compound, symmetry, case, method, result
BiSbTe3, -, "two-dimensional (2D) nanosheet, +3% biaxial strain in its plane", DFT-PBEsol, average nearest-neighbour interatomic distance 3.062 angstrom; vertical height h between the lowest and highest atoms 7.192 angstrom; minimum first-shell distance around Te 3.012 angstrom; maximum distance from Te to its first-shell neighbors 3.239 angstrom
L12 Fe3Ni, No. 221, "-3.6% biaxial strain in the (111) plane, other dimensions held", DFT-PBEsol, average nearest-neighbour interatomic distance 2.374 angstrom; minimum first-shell distance around Fe 2.374 angstrom; maximum distance from Fe to its first-shell neighbors 2.434 angstrom
BAs, -, sheet, DFT-PBEsol, average nearest-neighbour interatomic distance 1.947 angstrom; vertical height h between the lowest and highest atoms 0.000 angstrom; unit-cell edge length a 3.373 angstrom; average nearest-neighbor distance at the 3-coordinate As site 1.947 angstrom
InAlO3, No. 194, "+1% biaxial strain in the (0001) plane, other dimensions held", DFT-PBEsol, average nearest-neighbour interatomic distance 1.951 angstrom; minimum first-shell distance around In 2.188 angstrom; maximum distance from In to its first-shell neighbors 2.188 angstrom
ScZrGa2, No. 47, "+2% biaxial strain in the (001) plane, other dimensions held", DFT-PBEsol, average nearest-neighbour interatomic distance 2.949 angstrom; minimum first-shell distance around Sc 2.947 angstrom; maximum distance from Sc to its first-shell neighbors 3.105 angstrom
LiSr2InSb2, No. 31, +0.75% shear strain between [010] and [001], DFT-PBE, average nearest-neighbour interatomic distance 3.073 angstrom; minimum first-shell distance around Li 2.830 angstrom; maximum distance from Li to its first-shell neighbors 2.882 angstrom
paraelectric SnPSe3, P21/c, on the lattice of SnPS3, DFT-PBE, average nearest-neighbour interatomic distance 2.366 angstrom; average first-shell bond length around the Se site 2.209 angstrom
GaAlO3, No. 4, "+1.5% uniaxial strain along [100], other dimensions held", DFT-PBEsol, average nearest-neighbour interatomic distance 1.749 angstrom; minimum first-shell distance around O 1.700 angstrom; maximum distance from O to its first-shell neighbors 1.903 angstrom
GeSb2Se4, -, "two-dimensional (2D) nanosheet, +2% uniaxial strain in its plane, at right angles to a shortest lattice vector", rev-vdW-DF2, average nearest-neighbour interatomic distance 2.783 angstrom; vertical height h between the lowest and highest atoms 10.45 angstrom; minimum first-shell distance around Se 2.635 angstrom; maximum distance from Se to its first-shell neighbors 3.007 angstrom; in-plane strain perpendicular to the loading direction -0.497 %
HfMoP2, No. 44, "-2.4% uniaxial strain along [001], other dimensions held", DFT-PBE, average nearest-neighbour interatomic distance 2.491 angstrom; minimum first-shell distance around Hf 2.567 angstrom; maximum distance from Hf to its first-shell neighbors 2.587 angstrom
GeSi4, No. 74, on the lattice of SnSi4, DFT-PBE, average nearest-neighbour interatomic distance 2.459 angstrom; average nearest-neighbor distance at the 4-coordinate Ge site 2.493 angstrom
Mo2SSe2Te, P3m1, "-2.25% uniaxial strain along [0001], other dimensions held", PBE+D3(BJ), average nearest-neighbour interatomic distance 2.516 angstrom; minimum first-shell distance around S 2.422 angstrom; maximum distance from S to its first-shell neighbors 2.422 angstrom
Zr2GeSiO8, No. 82, "+1.6% uniaxial strain along [100], other dimensions held", DFT-PBE, average nearest-neighbour interatomic distance 1.809 angstrom; minimum first-shell distance around Si 1.680 angstrom; maximum distance from Si to its first-shell neighbors 1.681 angstrom
MoIrCoNi, Pmmm, +1.5% shear strain between [100] and [001], DFT-PBEsol, average nearest-neighbour interatomic distance 2.569 angstrom; minimum first-shell distance around Ir 2.569 angstrom; maximum distance from Ir to its first-shell neighbors 2.630 angstrom
Ti4Ni3P8, No. 115, "-2.4% biaxial strain in the (001) plane, other dimensions held", DFT-PBE, average nearest-neighbour interatomic distance 2.351 angstrom; minimum first-shell distance around Ni 2.153 angstrom; maximum distance from Ni to its first-shell neighbors 2.404 angstrom
Sc2In3Al3N8, No. 35, +2.25% shear strain between [100] and [001], DFT-PBE, average nearest-neighbour interatomic distance 2.015 angstrom; minimum first-shell distance around In 2.160 angstrom; maximum distance from In to its first-shell neighbors 2.192 angstrom
In3GaN4, No. 6, +3% shear strain between [001] and [010], DFT-PBEsol, average nearest-neighbour interatomic distance 2.048 angstrom; minimum first-shell distance around N 1.946 angstrom; maximum distance from N to its first-shell neighbors 2.200 angstrom
Ge2SiN4, No. 9, +3.38% shear strain between [010] and [001], DFT-r2SCAN, average nearest-neighbour interatomic distance 1.778 angstrom; minimum first-shell distance around N 1.740 angstrom; maximum distance from N to its first-shell neighbors 1.878 angstrom
Cd2Ge2N3Br3, R3, on the lattice of Cd2Ge2N3Cl3, DFT-r2SCAN, average nearest-neighbour interatomic distance 2.146 angstrom; average nearest-neighbor distance at the 2-coordinate Br site 2.566 angstrom
Hg3ZnSe2TeS, No. 6, "+2% biaxial strain in the (001) plane, other dimensions held", DFT-PBEsol, average nearest-neighbour interatomic distance 2.582 angstrom; minimum first-shell distance around Te 2.765 angstrom; maximum distance from Te to its first-shell neighbors 2.779 angstrom
Mo2F5, No. 15, on the lattice of Cr2F5, DFT-PBEsol, average nearest-neighbour interatomic distance 2.016 angstrom; average first-shell bond length around the Mo site 2.028 angstrom
MoS2, -, "two-dimensional (2D) nanosheet, -1.2% biaxial strain in its plane", DFT-r2SCAN, average nearest-neighbour interatomic distance 2.397 angstrom; vertical height h between the lowest and highest atoms 3.130 angstrom; minimum first-shell distance around S 2.397 angstrom; maximum distance from S to its first-shell neighbors 2.397 angstrom
HfW2Ti5C8, No. 12, +3.38% shear strain between [010] and [001], DFT-r2SCAN, average nearest-neighbour interatomic distance 2.153 angstrom; minimum first-shell distance around C 2.128 angstrom; maximum distance from C to its first-shell neighbors 2.262 angstrom
GeSb2Te4, -, "two-dimensional (2D) nanosheet, +1.5% biaxial strain in its plane", DFT-PBEsol, average nearest-neighbour interatomic distance 2.966 angstrom; vertical height h between the lowest and highest atoms 10.79 angstrom; minimum first-shell distance around Ge 2.819 angstrom; maximum distance from Ge to its first-shell neighbors 2.819 angstrom